Zn diffusion along the (11-21)[1-100] symmetric tilt grain boundary in hcp Ru / GGA-PBEsol (remark: the same calculation in r2SCAN missed its lab check) / energy barrier for migration along [1-100] of the pair formed by Zn on a Ru site and a Ru vacancy 1.48 eV / energy barrier for migration along [11-2-6] of the pair formed by Zn on a Ru site and a Ru vacancy 1.48 eV